tetragonal Ta₂Ir₂Au (P4/mbm, tetragonal)
functional: DFT-r2SCAN
absolute value of the nuclear quadrupole coupling constant of iridium: 118 MHz
frequency of the uppermost Ir NQR line: 59.2 MHz
Vzz(Au): 15.6 ×10²¹ V/m²
(Vxx − Vyy)/Vzz at the Au site: 0.00
absolute value of the nuclear quadrupole coupling constant of gold: 207 MHz
frequency of the uppermost Au NQR line: 103 MHz